Relaxed structures from a DFT study of interstitial B in C (Fd-3m)

They can include metastable forms and reference structures, such as a clean host or a free molecule. Learned potentials proposed many of the starting structures, and made any amorphous part.

A periodic cell (BC216, charge -2, net moment 1 μB), relaxed in HSE06:
217
Lattice="0 0 10.6793 0 -10.6793 0 10.6793 0 0" pbc="T T T"
C 4.095 -2.946 0.297
C 0.445 -10.235 0.448
C 4.01 -10.225 0.444
C 7.577 -10.229 0.441
C 2.221 -8.455 0.449
C 5.798 -8.458 0.449
C 9.334 -8.462 0.442
C 0.441 -6.683 0.423
C 4.041 -6.729 0.41
C 7.563 -6.666 0.444
C 5.851 -4.861 0.358
C 9.36 -4.894 0.446
C 7.586 -3.106 0.43
C 2.235 -1.323 0.448
C 5.813 -1.293 0.422
C 9.359 -1.336 0.445
C 0.485 -3.124 0.458
C 2.608 -4.601 0.714
C 5.007 -3.846 1.076
C 10.222 -9.354 1.338
C 3.114 -9.342 1.338
C 6.685 -9.344 1.333
C 1.303 -7.589 1.346
C 4.903 -7.575 1.327
C 8.452 -7.56 1.334
C 6.667 -5.76 1.326
C 10.253 -5.785 1.329
C 8.464 -4.002 1.33
C 3.149 -2.19 1.329
C 6.693 -2.205 1.32
C 10.252 -2.229 1.338
C 1.338 -0.441 1.339
C 4.908 -0.429 1.331
C 8.463 -0.445 1.333
B 3.101 -5.926 1.35
C 3.868 -4.528 1.445
C 1.402 -3.962 1.391
C 2.225 -10.233 2.229
C 5.791 -10.228 2.224
C 9.34 -10.238 2.225
C 0.424 -8.472 2.223
C 4.002 -8.456 2.23
C 7.562 -8.448 2.225
C 5.762 -6.656 2.229
C 9.347 -6.671 2.222
C 0.474 -4.898 2.226
C 7.562 -4.89 2.218
C 5.785 -3.101 2.181
C 9.354 -3.116 2.224
C 0.45 -1.332 2.235
C 4.014 -1.32 2.223
C 7.574 -1.33 2.216
C 2.156 -6.739 2.268
C 2.232 -3.083 2.301
C 3.816 -5.068 2.651
C 1.326 -9.351 3.12
C 4.894 -9.343 3.117
C 8.449 -9.344 3.114
C 3.096 -7.59 3.141
C 6.666 -7.554 3.114
C 10.223 -7.57 3.118
C 1.31 -5.802 3.148
C 8.453 -5.783 3.111
C 6.658 -4.01 3.097
C 10.244 -4.007 3.115
C 1.338 -2.202 3.149
C 4.88 -2.24 3.102
C 8.456 -2.226 3.109
C 3.117 -0.44 3.121
C 6.675 -0.447 3.11
C 10.231 -0.445 3.117
C 4.892 -5.824 3.227
C 3.032 -4.019 3.308
C 0.441 -10.238 4.009
C 4.005 -10.234 4.009
C 7.562 -10.236 4.003
C 2.22 -8.472 4.022
C 5.78 -8.454 4.01
C 9.337 -8.457 4.006
C 0.425 -6.68 4.022
C 7.562 -6.671 4.006
C 5.793 -4.902 4.035
C 9.344 -4.895 4.003
C 0.438 -3.113 4.023
C 7.556 -3.117 3.993
C 2.226 -1.322 4.025
C 5.78 -1.344 3.997
C 9.342 -1.336 4.004
C 4.001 -6.72 4.07
C 2.151 -4.899 4.109
C 3.991 -3.111 4.056
C 3.11 -9.354 4.907
C 6.673 -9.345 4.892
C 10.23 -9.346 4.896
C 1.327 -7.572 4.907
C 4.887 -7.59 4.929
C 8.449 -7.566 4.894
C 3.095 -5.801 4.943
C 6.681 -5.782 4.909
C 10.219 -5.789 4.907
C 4.898 -4.004 4.92
C 8.451 -4.005 4.888
C 3.113 -2.212 4.924
C 6.673 -2.227 4.889
C 10.228 -2.224 4.899
C 1.333 -0.442 4.905
C 4.893 -0.448 4.892
C 8.453 -0.445 4.892
C 1.289 -4.01 4.953
C 2.222 -10.238 5.791
C 5.785 -10.234 5.78
C 9.343 -10.236 5.785
C 0.439 -8.46 5.789
C 4.002 -8.468 5.803
C 7.562 -8.455 5.783
C 2.213 -6.686 5.812
C 5.784 -6.679 5.796
C 9.335 -6.678 5.788
C 0.417 -4.896 5.816
C 4 -4.899 5.807
C 7.568 -4.897 5.786
C 2.214 -3.113 5.809
C 5.789 -3.113 5.791
C 9.34 -3.114 5.783
C 0.443 -1.336 5.79
C 4.004 -1.327 5.795
C 7.565 -1.334 5.778
C 1.333 -9.352 6.675
C 4.893 -9.346 6.675
C 8.455 -9.343 6.673
C 3.109 -7.574 6.689
C 6.675 -7.565 6.677
C 10.23 -7.567 6.677
C 1.323 -5.789 6.693
C 4.894 -5.787 6.686
C 8.45 -5.784 6.671
C 3.111 -4.004 6.689
C 6.683 -4.002 6.674
C 10.22 -4.008 6.686
C 1.33 -2.223 6.686
C 4.9 -2.218 6.675
C 8.459 -2.223 6.668
C 3.115 -0.44 6.678
C 6.678 -0.44 6.666
C 10.235 -0.446 6.676
C 0.445 -10.237 7.567
C 4.007 -10.225 7.555
C 7.568 -10.231 7.561
C 2.219 -8.468 7.562
C 5.785 -8.454 7.562
C 9.344 -8.455 7.566
C 0.438 -6.681 7.57
C 4 -6.675 7.575
C 7.567 -6.675 7.56
C 2.221 -4.896 7.579
C 5.794 -4.891 7.561
C 9.335 -4.898 7.556
C 0.443 -3.119 7.573
C 4.009 -3.108 7.564
C 7.579 -3.109 7.556
C 2.225 -1.328 7.565
C 5.793 -1.322 7.553
C 9.349 -1.335 7.564
C 3.116 -9.348 8.448
C 1.339 -7.582 8.446
C 6.687 -5.784 8.444
C 10.216 -5.781 8.441
C 4.909 -3.996 8.443
C 8.472 -4.004 8.443
C 3.119 -2.208 8.443
C 6.695 -2.211 8.433
C 4.901 -0.416 8.429
C 6.678 -9.337 8.451
C 10.236 -9.346 8.456
C 4.895 -7.566 8.452
C 8.455 -7.563 8.454
C 3.108 -5.783 8.467
C 1.333 -4.011 8.464
C 10.242 -2.226 8.459
C 1.337 -0.444 8.458
C 8.462 -0.442 8.451
C 2.225 -10.229 9.345
C 5.793 -10.221 9.336
C 9.349 -10.234 9.344
C 0.443 -8.459 9.347
C 4 -8.462 9.335
C 7.567 -8.451 9.343
C 2.202 -6.681 9.346
C 5.794 -6.672 9.33
C 9.342 -6.677 9.344
C 0.445 -4.928 9.345
C 4.016 -4.883 9.337
C 7.594 -4.887 9.319
C 2.23 -3.106 9.335
C 5.815 -3.086 9.307
C 9.363 -3.118 9.348
C 0.453 -1.335 9.349
C 4.02 -1.283 9.301
C 7.58 -1.327 9.338
C 1.247 -5.874 10.147
C 4.944 -2.116 10.149
C 1.334 -9.345 10.238
C 4.9 -9.339 10.231
C 8.456 -9.345 10.234
C 3.119 -7.579 10.221
C 6.679 -7.561 10.232
C 10.219 -7.58 10.241
C 4.916 -5.787 10.212
C 8.463 -5.78 10.231
C 6.728 -3.992 10.18
C 10.26 -4.015 10.24
C 3.178 -3.921 10.189
C 1.349 -2.223 10.239
C 8.473 -2.22 10.23
C 3.122 -0.429 10.227
C 6.696 -0.423 10.226
C 10.241 -0.445 10.236

A periodic cell (BC216, charge -1), relaxed in HSE06:
217
Lattice="0 0 10.6793 0 -10.6793 0 10.6793 0 0" pbc="T T T"
C 4.223 -6.955 0.148
C 0.441 -10.245 0.447
C 4.005 -10.247 0.439
C 7.583 -10.247 0.448
C 2.203 -8.477 0.445
C 5.857 -8.485 0.447
C 0.455 -6.674 0.448
C 2.225 -4.886 0.445
C 0.446 -3.105 0.448
C 4.01 -3.113 0.444
C 2.224 -1.341 0.444
C 5.789 -1.336 0.446
C 9.35 -1.334 0.449
C 9.368 -8.458 0.46
C 7.673 -6.671 0.527
C 9.371 -4.883 0.456
C 5.835 -4.849 0.508
C 7.581 -3.099 0.451
C 3.116 -9.353 1.327
C 6.707 -9.368 1.339
C 10.244 -9.35 1.342
C 1.338 -7.566 1.335
C 4.952 -7.612 1.296
C 10.252 -5.781 1.346
C 1.331 -3.992 1.33
C 8.467 -3.998 1.344
C 3.118 -2.226 1.334
C 6.68 -2.219 1.342
C 10.236 -2.221 1.336
C 1.337 -0.449 1.334
C 4.898 -0.45 1.335
C 8.464 -0.45 1.339
C 8.514 -7.562 1.386
C 6.715 -5.775 1.366
C 3.064 -5.728 1.358
C 4.91 -3.986 1.356
C 2.228 -10.238 2.221
C 5.794 -10.24 2.225
C 9.349 -10.236 2.23
C 0.451 -8.454 2.23
C 4.017 -8.454 2.199
C 7.584 -8.458 2.238
C 2.233 -6.659 2.21
C 5.795 -6.677 2.21
C 0.453 -4.89 2.228
C 3.996 -4.896 2.214
C 7.584 -4.889 2.247
C 2.228 -3.114 2.223
C 5.787 -3.102 2.241
C 9.35 -3.11 2.23
C 0.447 -1.335 2.225
C 4.008 -1.336 2.225
C 7.569 -1.333 2.23
C 9.377 -6.674 2.256
C 1.338 -9.346 3.11
C 4.898 -9.344 3.105
C 8.459 -9.347 3.125
C 3.123 -7.559 3.092
C 6.679 -7.566 3.114
C 10.247 -7.564 3.13
C 1.334 -5.786 3.118
C 4.893 -5.79 3.099
C 8.468 -5.781 3.132
C 3.12 -4 3.116
C 6.68 -4 3.125
C 10.238 -4.003 3.118
C 1.337 -2.225 3.112
C 4.898 -2.219 3.124
C 8.456 -2.223 3.12
C 3.116 -0.447 3.11
C 6.677 -0.446 3.121
C 10.236 -0.446 3.116
C 0.443 -10.235 4.002
C 4.005 -10.234 3.995
C 7.563 -10.234 4.012
C 2.227 -8.453 3.989
C 5.784 -8.454 4.002
C 9.343 -8.456 4.012
C 0.445 -6.673 4.006
C 4.006 -6.676 3.992
C 7.565 -6.675 4.01
C 2.226 -4.894 4.001
C 5.783 -4.898 4.002
C 9.349 -4.892 4.013
C 0.446 -3.114 4.004
C 4.004 -3.115 4.006
C 7.566 -3.112 4.012
C 2.224 -1.337 4
C 5.785 -1.332 4.01
C 9.344 -1.334 4.007
C 3.11 -9.347 4.88
C 6.668 -9.342 4.9
C 10.227 -9.347 4.893
C 1.325 -7.565 4.878
C 4.89 -7.566 4.89
C 8.448 -7.563 4.903
C 3.111 -5.788 4.885
C 6.671 -5.786 4.898
C 10.235 -5.784 4.895
C 1.335 -4.006 4.89
C 4.893 -4.01 4.894
C 8.455 -4.003 4.9
C 3.113 -2.228 4.889
C 6.674 -2.224 4.9
C 10.233 -2.225 4.894
C 1.331 -0.449 4.888
C 4.891 -0.442 4.891
C 8.45 -0.444 4.898
C 2.217 -10.241 5.771
C 5.775 -10.231 5.786
C 9.336 -10.234 5.786
C 0.435 -8.459 5.772
C 3.988 -8.458 5.771
C 7.55 -8.451 5.799
C 2.199 -6.68 5.757
C 5.775 -6.676 5.79
C 9.347 -6.673 5.781
C 0.44 -4.893 5.779
C 4.001 -4.9 5.785
C 7.565 -4.896 5.787
C 2.222 -3.117 5.778
C 5.784 -3.119 5.785
C 9.342 -3.113 5.787
C 0.44 -1.337 5.781
C 4.001 -1.339 5.77
C 7.561 -1.331 5.79
C 3.06 -7.573 6.63
C 1.312 -9.356 6.656
C 4.875 -9.35 6.673
C 8.446 -9.34 6.68
C 6.654 -7.552 6.699
C 10.232 -7.566 6.667
C 1.322 -5.784 6.661
C 4.881 -5.803 6.683
C 8.468 -5.784 6.668
C 3.11 -4.005 6.667
C 6.673 -4.012 6.68
C 10.235 -4.002 6.672
C 1.33 -2.23 6.669
C 4.892 -2.221 6.661
C 8.45 -2.223 6.676
C 3.106 -0.463 6.654
C 6.668 -0.438 6.679
C 10.224 -0.448 6.672
C 3.98 -10.269 7.542
C 2.185 -8.481 7.538
C 3.908 -6.692 7.509
C 4.006 -3.103 7.544
C 0.431 -10.245 7.557
C 7.553 -10.219 7.574
C 9.349 -8.455 7.562
C 5.733 -8.441 7.593
C 0.439 -6.677 7.555
C 7.593 -6.665 7.558
C 2.203 -4.891 7.551
C 5.785 -4.906 7.581
C 9.354 -4.889 7.564
C 0.439 -3.113 7.562
C 7.568 -3.113 7.568
C 2.215 -1.345 7.555
C 5.782 -1.337 7.56
C 9.336 -1.333 7.565
C 3.028 -9.446 8.411
C 4.614 -7.676 8.386
C 1.32 -7.573 8.442
C 3.081 -5.771 8.43
C 4.887 -3.981 8.433
C 3.11 -2.225 8.446
C 1.308 -0.472 8.448
C 4.889 -0.456 8.445
C 10.232 -9.35 8.451
C 6.658 -9.32 8.48
C 8.477 -7.563 8.455
C 10.242 -5.782 8.453
C 6.772 -5.748 8.453
C 1.328 -3.999 8.45
C 8.484 -3.981 8.46
C 6.676 -2.223 8.454
C 10.231 -2.222 8.455
C 8.449 -0.439 8.458
C 2.179 -10.285 9.332
C 5.78 -10.245 9.341
C 9.351 -10.241 9.347
C 3.849 -8.614 9.271
C 0.44 -8.463 9.342
C 2.21 -6.686 9.336
C 0.45 -4.892 9.345
C 7.625 -4.851 9.349
C 3.969 -4.825 9.289
C 2.213 -3.102 9.342
C 5.79 -3.11 9.345
C 9.359 -3.102 9.346
C 0.433 -1.343 9.342
C 4.002 -1.342 9.339
C 7.567 -1.333 9.346
C 7.614 -8.452 9.365
C 9.365 -6.67 9.35
C 6.197 -6.519 9.53
C 4.979 -7.015 9.569
C 1.317 -9.367 10.232
C 4.885 -9.376 10.209
C 8.481 -9.355 10.241
C 3.05 -7.665 10.185
C 10.246 -7.566 10.239
C 1.34 -5.786 10.235
B 4.923 -5.608 10.211
C 3.099 -3.983 10.222
C 6.703 -3.981 10.249
C 10.247 -3.996 10.239
C 1.328 -2.22 10.232
C 4.897 -2.225 10.233
C 8.465 -2.216 10.238
C 3.106 -0.46 10.228
C 10.234 -0.451 10.235
C 6.679 -0.448 10.235
C 6.866 -7.549 10.334
C 8.502 -5.769 10.256

A periodic cell (BC216, net moment 1 μB), relaxed in HSE06:
217
Lattice="0 0 10.6793 0 -10.6793 0 10.6793 0 0" pbc="T T T"
C 0.444 -10.236 0.447
C 4.004 -10.237 0.443
C 7.563 -10.233 0.445
C 2.226 -8.456 0.437
C 5.786 -8.456 0.44
C 9.347 -8.453 0.444
C 0.468 -6.664 0.433
C 4.016 -6.684 0.382
C 7.567 -6.675 0.443
C 5.788 -4.897 0.437
C 3.996 -3.144 0.431
C 7.565 -3.114 0.447
C 5.783 -1.338 0.444
C 9.347 -4.894 0.451
C 0.431 -3.107 0.492
C 2.224 -1.341 0.451
C 9.337 -1.328 0.454
C 2.142 -4.702 1.119
C 3.114 -9.343 1.331
C 6.673 -9.343 1.332
C 10.23 -9.345 1.336
C 1.332 -7.567 1.337
C 4.891 -7.56 1.319
C 8.456 -7.562 1.334
C 6.674 -5.784 1.331
C 10.239 -5.764 1.346
C 4.901 -4.004 1.339
C 8.451 -4.001 1.34
C 3.091 -2.233 1.346
C 6.675 -2.22 1.336
C 1.331 -0.443 1.34
C 4.891 -0.448 1.333
C 8.448 -0.439 1.338
B 3.158 -5.819 1.431
C 10.215 -2.207 1.353
C 1.187 -3.874 1.595
C 2.223 -10.231 2.225
C 5.781 -10.232 2.222
C 9.337 -10.228 2.227
C 0.437 -8.456 2.221
C 7.562 -8.452 2.222
C 3.997 -8.448 2.22
C 5.78 -6.668 2.221
C 9.346 -6.672 2.225
C 7.561 -4.893 2.225
C 5.788 -3.106 2.222
C 9.324 -3.106 2.245
C 0.435 -1.315 2.245
C 4 -1.338 2.225
C 7.559 -1.327 2.227
C 2.18 -6.711 2.275
C 0.356 -4.871 2.34
C 4.052 -4.851 2.284
C 2.191 -3.026 2.344
C 1.331 -9.343 3.115
C 4.891 -9.34 3.109
C 8.449 -9.34 3.115
C 3.102 -7.575 3.132
C 6.67 -7.562 3.109
C 10.23 -7.564 3.118
C 4.912 -5.772 3.138
C 8.448 -5.782 3.119
C 6.674 -4.001 3.116
C 4.893 -2.221 3.118
C 8.442 -2.215 3.123
C 3.111 -0.439 3.119
C 6.67 -0.44 3.115
C 10.224 -0.432 3.123
C 1.303 -5.79 3.162
C 3.121 -3.972 3.167
C 10.174 -3.994 3.183
C 1.32 -2.162 3.186
C 0.44 -10.226 4.01
C 4.004 -10.231 4.001
C 7.561 -10.231 4.005
C 2.223 -8.464 4.015
C 5.783 -8.453 3.998
C 9.339 -8.453 4.005
C 0.428 -6.678 4.029
C 4.005 -6.673 4.008
C 7.562 -6.675 4.002
C 2.22 -4.89 4.026
C 5.798 -4.892 4.018
C 9.311 -4.889 4.039
C 0.425 -3.096 4.043
C 4.008 -3.097 4.031
C 7.557 -3.109 4.01
C 2.219 -1.3 4.04
C 5.783 -1.33 4.004
C 9.337 -1.327 4.012
C 3.113 -9.35 4.896
C 6.673 -9.343 4.892
C 10.23 -9.342 4.896
C 1.329 -7.572 4.901
C 4.896 -7.566 4.89
C 8.45 -7.565 4.892
C 3.115 -5.785 4.898
C 6.682 -5.783 4.897
C 10.218 -5.786 4.91
C 1.328 -3.998 4.91
C 4.903 -3.999 4.902
C 8.438 -4.002 4.911
C 3.116 -2.207 4.911
C 6.673 -2.22 4.895
C 10.222 -2.213 4.915
C 1.332 -0.427 4.912
C 4.895 -0.44 4.892
C 8.45 -0.441 4.898
C 2.224 -10.233 5.789
C 5.786 -10.234 5.782
C 9.342 -10.233 5.788
C 0.441 -8.461 5.786
C 4.008 -8.462 5.775
C 7.564 -8.456 5.782
C 2.225 -6.682 5.779
C 5.792 -6.678 5.775
C 9.336 -6.678 5.788
C 0.438 -4.895 5.789
C 4.012 -4.895 5.78
C 7.565 -4.894 5.788
C 2.225 -3.108 5.789
C 5.792 -3.111 5.786
C 9.335 -3.11 5.794
C 0.44 -1.326 5.795
C 4.008 -1.326 5.789
C 7.563 -1.333 5.788
C 1.335 -9.357 6.669
C 4.898 -9.348 6.67
C 8.454 -9.346 6.675
C 3.12 -7.579 6.657
C 6.678 -7.568 6.67
C 10.228 -7.572 6.669
C 1.333 -5.791 6.663
C 4.909 -5.79 6.656
C 8.451 -5.787 6.673
C 3.122 -4.003 6.663
C 6.689 -4.005 6.667
C 10.228 -4.004 6.674
C 1.334 -2.219 6.675
C 4.902 -2.219 6.669
C 8.453 -2.223 6.682
C 3.117 -0.442 6.674
C 6.676 -0.444 6.675
C 10.232 -0.444 6.682
C 2.227 -8.481 7.538
C 0.442 -6.687 7.545
C 4.02 -6.691 7.531
C 2.232 -4.902 7.538
C 5.814 -4.897 7.535
C 4.019 -3.112 7.544
C 0.445 -10.241 7.569
C 4.008 -10.24 7.561
C 7.566 -10.237 7.565
C 5.79 -8.461 7.558
C 9.344 -8.459 7.565
C 7.571 -6.679 7.56
C 9.338 -4.897 7.557
C 0.443 -3.113 7.556
C 7.571 -3.114 7.568
C 2.228 -1.33 7.558
C 5.789 -1.335 7.565
C 9.345 -1.336 7.571
C 3.118 -9.358 8.444
C 1.337 -7.608 8.404
C 4.903 -7.574 8.44
C 3.14 -5.809 8.394
C 6.69 -5.789 8.443
C 10.222 -5.79 8.43
C 1.335 -4.007 8.421
C 4.944 -4.008 8.399
C 3.122 -2.216 8.432
C 10.234 -9.351 8.456
C 6.678 -9.348 8.453
C 8.457 -7.569 8.453
C 8.461 -4.007 8.458
C 6.682 -2.224 8.455
C 10.239 -2.23 8.46
C 1.337 -0.453 8.459
C 4.898 -0.448 8.453
C 8.456 -0.447 8.458
C 2.232 -6.75 9.244
C 4.09 -4.905 9.235
C 2.227 -10.242 9.344
C 5.788 -10.239 9.343
C 9.347 -10.239 9.347
C 0.448 -8.464 9.336
C 4.01 -8.471 9.327
C 7.569 -8.459 9.342
C 5.803 -6.682 9.326
C 9.346 -6.676 9.34
C 0.435 -4.905 9.292
C 7.571 -4.897 9.343
C 2.238 -3.114 9.294
C 5.796 -3.119 9.334
C 4.006 -1.339 9.341
C 7.569 -1.337 9.347
C 9.355 -3.12 9.353
C 0.451 -1.349 9.354
C 3.219 -4.018 10.05
C 1.329 -5.873 10.062
C 4.897 -9.35 10.229
C 1.336 -9.349 10.232
C 8.457 -9.346 10.234
C 3.119 -7.586 10.198
C 6.681 -7.569 10.228
C 10.24 -7.562 10.231
C 4.92 -5.79 10.196
C 8.459 -5.786 10.235
C 6.68 -4.006 10.232
C 10.25 -4.018 10.249
C 4.893 -2.233 10.23
C 8.458 -2.226 10.24
C 3.115 -0.451 10.235
C 10.236 -0.45 10.24
C 6.675 -0.448 10.234
C 1.349 -2.247 10.252
C 2.343 -5.017 10.604

A periodic cell (BC216, charge +1), relaxed in HSE06:
217
Lattice="0 0 10.6793 0 -10.6793 0 10.6793 0 0" pbc="T T T"
C 4.007 -10.274 0.414
C 0.442 -10.238 0.442
C 7.566 -10.235 0.442
C 2.229 -8.459 0.443
C 5.78 -8.459 0.45
C 9.343 -8.454 0.443
C 0.433 -6.672 0.432
C 3.99 -6.67 0.447
C 7.562 -6.675 0.446
C 2.219 -4.85 0.407
C 5.785 -4.893 0.445
C 9.338 -4.893 0.44
C 0.436 -3.107 0.436
C 4.007 -3.106 0.435
C 7.565 -3.116 0.443
C 2.221 -1.346 0.433
C 5.791 -1.341 0.439
C 9.341 -1.334 0.442
C 3.105 -9.429 1.284
C 6.679 -9.351 1.336
C 10.233 -9.346 1.332
C 1.326 -7.551 1.326
C 8.453 -7.565 1.334
C 6.672 -5.785 1.336
C 10.224 -5.777 1.331
C 3.105 -5.706 1.279
C 1.324 -3.983 1.324
C 4.903 -3.985 1.327
C 8.451 -4.004 1.332
C 3.114 -2.226 1.328
C 6.681 -2.224 1.332
C 10.225 -2.226 1.33
C 1.323 -0.471 1.323
C 4.902 -0.465 1.327
C 8.454 -0.445 1.332
C 4.877 -7.572 1.353
C 2.118 -6.491 2.118
C 2.208 -10.288 2.208
C 5.815 -10.274 2.223
C 9.341 -10.237 2.224
C 4.054 -8.642 2.176
C 0.443 -8.459 2.229
C 7.565 -8.455 2.225
C 5.782 -6.67 2.24
C 9.342 -6.674 2.222
C 0.407 -4.85 2.219
C 4.016 -4.85 2.213
C 7.566 -4.893 2.226
C 2.22 -3.105 2.22
C 5.795 -3.106 2.223
C 9.333 -3.108 2.223
C 0.433 -1.346 2.221
C 4.009 -1.347 2.221
C 7.573 -1.34 2.224
C 1.284 -9.429 3.105
C 4.946 -9.429 3.125
C 8.454 -9.345 3.115
C 3.115 -8.202 3.115
C 6.675 -7.565 3.117
C 10.234 -7.565 3.112
B 3.114 -6.877 3.115
C 8.454 -5.785 3.115
C 1.279 -5.706 3.105
C 4.951 -5.706 3.124
C 3.115 -3.982 3.115
C 6.695 -3.984 3.117
C 10.213 -3.984 3.113
C 1.328 -2.226 3.114
C 4.902 -2.226 3.115
C 8.454 -2.223 3.115
C 3.115 -0.473 3.115
C 6.693 -0.464 3.116
C 10.216 -0.464 3.113
C 0.414 -10.274 4.007
C 4.022 -10.288 4.022
C 7.568 -10.237 4.006
C 5.787 -8.459 4.001
C 9.344 -8.455 4.005
C 0.447 -6.67 3.99
C 7.567 -6.674 4.007
C 2.214 -4.85 4.016
C 5.822 -4.85 4.011
C 9.343 -4.893 4.004
C 0.435 -3.106 4.007
C 4.01 -3.105 4.01
C 7.576 -3.108 4.006
C 2.221 -1.347 4.009
C 5.797 -1.346 4.009
C 9.336 -1.34 4.006
C 2.176 -8.642 4.054
C 4.111 -6.492 4.111
C 3.125 -9.429 4.946
C 10.23 -9.351 4.893
C 6.676 -9.346 4.898
C 1.353 -7.572 4.877
C 4.903 -7.551 4.903
C 8.456 -7.565 4.896
C 6.685 -5.777 4.899
C 10.237 -5.785 4.894
C 1.327 -3.985 4.903
C 4.906 -3.983 4.906
C 8.458 -4.004 4.897
C 3.116 -2.226 4.902
C 6.684 -2.226 4.9
C 10.228 -2.224 4.898
C 1.327 -0.465 4.902
C 4.907 -0.471 4.907
C 8.455 -0.445 4.897
C 3.124 -5.706 4.951
C 2.223 -10.274 5.815
C 5.788 -10.238 5.788
C 9.343 -10.235 5.787
C 0.45 -8.459 5.78
C 4.001 -8.459 5.786
C 7.566 -8.454 5.787
C 2.24 -6.67 5.782
C 5.797 -6.672 5.797
C 9.347 -6.675 5.784
C 0.445 -4.893 5.784
C 4.011 -4.85 5.822
C 7.571 -4.893 5.789
C 2.223 -3.106 5.795
C 5.793 -3.107 5.793
C 9.344 -3.116 5.787
C 0.439 -1.341 5.791
C 4.009 -1.346 5.797
C 7.568 -1.334 5.788
C 1.337 -9.351 6.679
C 4.898 -9.346 6.676
C 8.455 -9.345 6.676
C 3.117 -7.565 6.675
C 6.681 -7.563 6.681
C 10.238 -7.566 6.671
C 1.336 -5.785 6.672
C 4.899 -5.777 6.685
C 8.458 -5.785 6.676
C 3.117 -3.984 6.695
C 6.679 -4.004 6.679
C 10.233 -4.005 6.676
C 1.332 -2.224 6.681
C 4.9 -2.226 6.684
C 8.455 -2.225 6.677
C 3.116 -0.464 6.693
C 6.678 -0.445 6.678
C 10.232 -0.445 6.677
C 0.442 -10.235 7.566
C 4.006 -10.237 7.568
C 7.566 -10.234 7.566
C 2.225 -8.455 7.565
C 5.787 -8.454 7.566
C 9.345 -8.455 7.563
C 0.446 -6.675 7.562
C 4.007 -6.674 7.567
C 7.568 -6.674 7.568
C 2.226 -4.893 7.566
C 5.789 -4.893 7.571
C 9.345 -4.895 7.564
C 0.443 -3.116 7.565
C 4.006 -3.108 7.576
C 7.566 -3.114 7.566
C 2.224 -1.34 7.573
C 5.788 -1.334 7.568
C 9.344 -1.335 7.565
C 3.115 -9.345 8.454
C 6.676 -9.345 8.455
C 10.233 -9.345 8.454
C 1.334 -7.565 8.453
C 4.896 -7.565 8.456
C 8.454 -7.564 8.454
C 3.115 -5.785 8.454
C 6.676 -5.785 8.458
C 10.233 -5.785 8.451
C 1.332 -4.004 8.451
C 4.897 -4.004 8.458
C 8.454 -4.005 8.454
C 3.115 -2.223 8.454
C 6.677 -2.225 8.455
C 10.232 -2.225 8.453
C 1.332 -0.445 8.454
C 4.897 -0.445 8.454
C 8.454 -0.445 8.454
C 2.224 -10.237 9.341
C 5.787 -10.235 9.343
C 9.343 -10.234 9.343
C 0.443 -8.454 9.342
C 4.005 -8.455 9.344
C 7.563 -8.455 9.345
C 2.222 -6.674 9.342
C 5.784 -6.675 9.347
C 9.341 -6.674 9.341
C 0.44 -4.893 9.338
C 4.004 -4.893 9.343
C 7.564 -4.895 9.345
C 2.223 -3.108 9.333
C 5.787 -3.116 9.344
C 9.342 -3.114 9.342
C 0.442 -1.334 9.341
C 4.006 -1.34 9.336
C 7.565 -1.335 9.343
C 4.893 -9.351 10.23
C 1.332 -9.346 10.233
C 8.454 -9.345 10.233
C 3.112 -7.565 10.234
C 6.671 -7.566 10.238
C 10.228 -7.563 10.228
C 1.331 -5.777 10.224
C 4.894 -5.785 10.237
C 8.451 -5.785 10.233
C 3.113 -3.984 10.213
C 6.676 -4.005 10.233
C 10.23 -4.004 10.23
C 1.33 -2.226 10.225
C 4.898 -2.224 10.228
C 8.453 -2.225 10.232
C 3.114 -0.464 10.216
C 6.677 -0.445 10.232
C 10.231 -0.445 10.231
